{"compound": "dangling bond on an As atom bonded to two Ga and one Al, close to the interface of As-terminated GaAs(001) with Al₂O₃", "system": "1.0 Å into the GaAs from interface 2, the lower As-terminated (001) face of GaAs against Al2O3, total charge 0, reaction: As-H + HF → As-F + H2", "method": "r2SCAN meta-GGA", "remark": "one path at one site in one model; an end point may not be fully relaxed; more than one step, with one saddle converged; the path dips below its end; a lower spin state wasn't relaxed; only H's modes are counted, with one too many at the saddle; not checked against measurements", "zero-point correction to the forward barrier (with hydrogen) [eV]": -0.057, "zero-point correction to the forward barrier (with deuterium) [eV]": -0.040, "zero-point correction to the reverse barrier (with hydrogen) [eV]": 0.005, "zero-point correction to the reverse barrier (with deuterium) [eV]": 0.004, "zero-point correction to the reaction energy (with hydrogen) [eV]": -0.062, "zero-point correction to the reaction energy (with deuterium) [eV]": -0.044}
{"compound": "Ge dangling bond with three Ge back-bonds in the near-interface region of Ge(001) covered by Al₂O₃", "system": "0.7 Å into the Ge from interface 1, the upper (001) face of Ge against Al2O3, total charge 0, reaction: among the atoms of Ge• + HCl, a step that breaks Ge-Ge, O-H and O-Al and forms Ge-H and Ge-Cl", "method": "r2SCAN meta-GGA", "remark": "one path at one site in one model; a more direct path may be much lower; only H's modes are counted; not checked against measurements", "zero-point correction to the forward barrier (with hydrogen) [eV]": -0.198, "zero-point correction to the forward barrier (with deuterium) [eV]": -0.140, "zero-point correction to the reverse barrier (with hydrogen) [eV]": -0.098, "zero-point correction to the reverse barrier (with deuterium) [eV]": -0.069, "zero-point correction to the reaction energy (with hydrogen) [eV]": -0.100, "zero-point correction to the reaction energy (with deuterium) [eV]": -0.070}
{"compound": "Si dangling bond with three Si back-bonds in the near-interface region of Si(001) covered by HfO₂", "system": "0.6 Å into the Si from interface 1, the upper (001) face of Si against HfO2, total charge -1, reaction: Si-H + H in a bond of the channel → bare Si + H2", "method": "r2SCAN meta-GGA", "remark": "one path at one site in one model; the products have a lower arrangement; only H's modes are counted; the same calculation in HSE06 missed its lab check", "zero-point correction to the forward barrier (with hydrogen) [eV]": -0.118, "zero-point correction to the forward barrier (with deuterium) [eV]": -0.084, "zero-point correction to the reverse barrier (with hydrogen) [eV]": -0.084, "zero-point correction to the reverse barrier (with deuterium) [eV]": -0.059, "zero-point correction to the reaction energy (with hydrogen) [eV]": -0.034, "zero-point correction to the reaction energy (with deuterium) [eV]": -0.024}
{"compound": "regular Ge–Ge linkage near the (001) Ge/GeO₂ interface (model #2)", "system": "0.0 Å into the Ge from interface 1, total charge +1, reaction: Ge-H-Ge → Ge-Ge + H on a nearby anion", "method": "r2SCAN meta-GGA", "remark": "one path at one site in one model; the products have a lower arrangement; only H's modes are counted; not checked against measurements", "zero-point correction to the forward barrier (with hydrogen) [eV]": -0.066, "zero-point correction to the forward barrier (with deuterium) [eV]": -0.047, "zero-point correction to the reverse barrier (with hydrogen) [eV]": -0.197, "zero-point correction to the reverse barrier (with deuterium) [eV]": -0.139, "zero-point correction to the reaction energy (with hydrogen) [eV]": 0.131, "zero-point correction to the reaction energy (with deuterium) [eV]": 0.092}
{"compound": "reaction Mo((CH3)3CN)2(N(CH3)2)2* → Mo((CH3)3CN)2(N(CH3)2)* + N(CH3)2* on Si-terminated Mo3Si(110)", "method": "rev-vdW-DF2", "remark": "the barrier may be far too high, as the path may not begin at the reactant's lowest pose", "zero-point correction to the forward barrier [eV]": 0.00}
{"compound": "Ga dangling bond back-bonded to three N atoms near the interface of SiO₂ on the polar faces of GaN", "system": "0.7 Å into the GaN from interface 1, the Ga face, (0001), of GaN against SiO2, total charge 0, reaction: among the atoms of Ga-H + NH3, a step that breaks Ga-H and N-H and forms Ga-N and H-H", "method": "r2SCAN meta-GGA", "remark": "one path at one site in one model; a more direct path may be much lower; only H's modes are counted; not checked against measurements", "zero-point correction to the forward barrier (with hydrogen) [eV]": -0.122, "zero-point correction to the forward barrier (with deuterium) [eV]": -0.086, "zero-point correction to the reverse barrier (with hydrogen) [eV]": 0.004, "zero-point correction to the reverse barrier (with deuterium) [eV]": 0.003, "zero-point correction to the reaction energy (with hydrogen) [eV]": -0.126, "zero-point correction to the reaction energy (with deuterium) [eV]": -0.089}
{"compound": "a Si dangling bond (backed by two N and one O) near the interface of Si4O5N2 on Si(001)", "system": "4.1 Å into the amorphous Si4O5N2 from interface 1, total charge 0, reaction: Si-H + HCl → Si-Cl + H2", "method": "r2SCAN meta-GGA", "remark": "one path at one site in one model; only H's modes are counted; not checked against measurements", "zero-point correction to the forward barrier (with hydrogen) [eV]": -0.055, "zero-point correction to the forward barrier (with deuterium) [eV]": -0.039, "zero-point correction to the reverse barrier (with hydrogen) [eV]": 0.046, "zero-point correction to the reverse barrier (with deuterium) [eV]": 0.032, "zero-point correction to the reaction energy (with hydrogen) [eV]": -0.100, "zero-point correction to the reaction energy (with deuterium) [eV]": -0.071}
{"compound": "threefold-coordinated Si atom with one dangling bond and three O neighbours, near the interface between SiO₂ and Si₀.₇₅Ge₀.₂₅(001) strained to the Si lattice", "system": "3.6 Å into the amorphous SiO2 from interface 2, total charge 0, reaction: Si-H + H2S → Si-SH + H2", "method": "r2SCAN meta-GGA", "remark": "one path at one site in one model; the products have a lower arrangement; only H's modes are counted; not checked against measurements", "zero-point correction to the forward barrier (with hydrogen) [eV]": -0.098, "zero-point correction to the forward barrier (with deuterium) [eV]": -0.069, "zero-point correction to the reverse barrier (with hydrogen) [eV]": -0.023, "zero-point correction to the reverse barrier (with deuterium) [eV]": -0.016, "zero-point correction to the reaction energy (with hydrogen) [eV]": -0.075, "zero-point correction to the reaction energy (with deuterium) [eV]": -0.053}
{"compound": "near-interface In dangling bond back-bonded to two As and two O atoms at Al₂O₃ on In-terminated InAs(001)", "system": "1.0 Å into the InAs from interface 1, the upper cation-terminated (001) face of InAs against Al2O3, total charge 0, reaction: In• + NH3 → In-NH2 + H", "method": "r2SCAN meta-GGA", "remark": "one path at one site in one model; an end point may not be fully relaxed; may include a change elsewhere in the stack; the released atom ends up bonded, not free; the reactants have a lower arrangement; only H's modes are counted; not checked against measurements", "zero-point correction to the forward barrier (with hydrogen) [eV]": -0.223, "zero-point correction to the forward barrier (with deuterium) [eV]": -0.158, "zero-point correction to the reverse barrier (with hydrogen) [eV]": -0.047, "zero-point correction to the reverse barrier (with deuterium) [eV]": -0.033, "zero-point correction to the reaction energy (with hydrogen) [eV]": -0.176, "zero-point correction to the reaction energy (with deuterium) [eV]": -0.124}
{"compound": "a Si dangling bond (backed by three Si) near the interface of SiO2 on Si(001) (model 3)", "system": "0.8 Å into the Si from interface 2, total charge 0, reaction: Si• + NH3 → Si-NH2 + H", "method": "r2SCAN meta-GGA", "remark": "one path at one site in one model; the bonds that change differ from those named; the released atom ends up bonded, not free; the products have a lower arrangement; only H's modes are counted; not checked against measurements", "zero-point correction to the forward barrier (with hydrogen) [eV]": -0.244, "zero-point correction to the forward barrier (with deuterium) [eV]": -0.173, "zero-point correction to the reverse barrier (with hydrogen) [eV]": -0.084, "zero-point correction to the reverse barrier (with deuterium) [eV]": -0.059, "zero-point correction to the reaction energy (with hydrogen) [eV]": -0.160, "zero-point correction to the reaction energy (with deuterium) [eV]": -0.113}
{"compound": "an As dangling bond (backed by two Ga and one In) near the interface of Al2O3 on In0.5Ga0.5As(110)", "system": "1.1 Å into the In0.5Ga0.5As from interface 2, the lower (110) face of In0.5Ga0.5As against Al2O3, total charge 0, reaction: As-H → bare As + H in a nearby bond", "method": "r2SCAN meta-GGA", "remark": "one path at one site in one model; the products have a lower arrangement; only H's modes are counted; not checked against measurements", "zero-point correction to the forward barrier (with hydrogen) [eV]": -0.110, "zero-point correction to the forward barrier (with deuterium) [eV]": -0.078, "zero-point correction to the reverse barrier (with hydrogen) [eV]": -0.087, "zero-point correction to the reverse barrier (with deuterium) [eV]": -0.061, "zero-point correction to the reaction energy (with hydrogen) [eV]": -0.023, "zero-point correction to the reaction energy (with deuterium) [eV]": -0.016}
{"compound": "dangling bond on a C atom bonded to three C, near the interface of SiO₂ on diamond(111)", "system": "0.7 Å into the diamond from interface 1, total charge 0, reaction: C• + H2 → C-H + H", "method": "r2SCAN meta-GGA", "remark": "one path at one site in one model; only H's modes are counted; not checked against measurements", "zero-point correction to the forward barrier (with hydrogen) [eV]": -0.047, "zero-point correction to the forward barrier (with deuterium) [eV]": -0.033, "zero-point correction to the reverse barrier (with hydrogen) [eV]": -0.059, "zero-point correction to the reverse barrier (with deuterium) [eV]": -0.041, "zero-point correction to the reaction energy (with hydrogen) [eV]": 0.012, "zero-point correction to the reaction energy (with deuterium) [eV]": 0.008}
{"compound": "a Si dangling bond (backed by three C) near the interface of SiO2 on the polar faces of 4H-SiC", "system": "0.8 Å into the 4H-SiC from interface 1, the Si face, (0001), of 4H-SiC against SiO2, total charge +1, reaction: Si-H → H in one of that atom's back bonds", "method": "r2SCAN meta-GGA", "remark": "one path at one site in one model; an end point may not be fully relaxed; the path dips below its start; only H's modes are counted; the same calculation in HSE06 missed its lab check", "zero-point correction to the forward barrier (with hydrogen) [eV]": -0.084, "zero-point correction to the forward barrier (with deuterium) [eV]": -0.060, "zero-point correction to the reverse barrier (with hydrogen) [eV]": -0.090, "zero-point correction to the reverse barrier (with deuterium) [eV]": -0.064, "zero-point correction to the reaction energy (with hydrogen) [eV]": 0.006, "zero-point correction to the reaction energy (with deuterium) [eV]": 0.004}
{"compound": "splitting of SiBrCH₃* into co-products CH₃* and SiBr* on the (110) face of molybdenum", "method": "rev-vdW-DF2", "zero-point correction to the forward barrier [eV]": -0.04}
{"compound": "an O vacancy near the interface of amorphous HfO2 on amorphous SiO2", "system": "2.0 Å into the amorphous HfO2 from interface 2, total charge +1, reaction: H in the O vacancy → the vacancy + H on a nearby anion", "method": "r2SCAN meta-GGA", "remark": "one path at one site in one model; only H's modes are counted; not checked against measurements", "zero-point correction to the forward barrier (with hydrogen) [eV]": -0.023, "zero-point correction to the forward barrier (with deuterium) [eV]": -0.016, "zero-point correction to the reverse barrier (with hydrogen) [eV]": -0.112, "zero-point correction to the reverse barrier (with deuterium) [eV]": -0.079, "zero-point correction to the reaction energy (with hydrogen) [eV]": 0.089, "zero-point correction to the reaction energy (with deuterium) [eV]": 0.063}
{"compound": "near-interface Ge dangling bond with two Si and one Ge back-bonds at SiO₂ on strain-relaxed Si₀.₅Ge₀.₅(001)", "system": "0.9 Å into the Si0.5Ge0.5 from interface 1, total charge 0, reaction: Ge• + NH3 → Ge-NH2 + H", "method": "r2SCAN meta-GGA", "remark": "one path at one site in one model; the bonds that change differ from those named; the released atom ends up bonded, not free; only H's modes are counted; not checked against measurements", "zero-point correction to the forward barrier (with hydrogen) [eV]": -0.236, "zero-point correction to the forward barrier (with deuterium) [eV]": -0.167, "zero-point correction to the reverse barrier (with hydrogen) [eV]": -0.087, "zero-point correction to the reverse barrier (with deuterium) [eV]": -0.062, "zero-point correction to the reaction energy (with hydrogen) [eV]": -0.149, "zero-point correction to the reaction energy (with deuterium) [eV]": -0.105}
{"compound": "the reaction Ir(acac)3* → Ir(acac)2* + acac* on Ir(111) precovered with 3.7 NH per nm²", "system": "1.61 nm² cell, acac: acetylacetonate", "method": "rev-vdW-DF2", "remark": "the layer has a lower arrangement that the search missed; the search may have missed a lower arrangement of the layer", "zero-point correction to the forward barrier [eV]": -0.09}
{"compound": "V_N defect in the interface region of HfO₂ on GaN(0001)", "system": "4.1 Å into the GaN from interface 1, the Ga face, (0001), of GaN against HfO2, total charge +2, reaction: H in the N vacancy → the vacancy + H on a nearby anion", "method": "r2SCAN meta-GGA", "remark": "one path at one site in one model; only H's modes are counted; not checked against measurements", "zero-point correction to the forward barrier (with hydrogen) [eV]": 0.000, "zero-point correction to the forward barrier (with deuterium) [eV]": 0.000, "zero-point correction to the reverse barrier (with hydrogen) [eV]": -0.160, "zero-point correction to the reverse barrier (with deuterium) [eV]": -0.113, "zero-point correction to the reaction energy (with hydrogen) [eV]": 0.159, "zero-point correction to the reaction energy (with deuterium) [eV]": 0.113}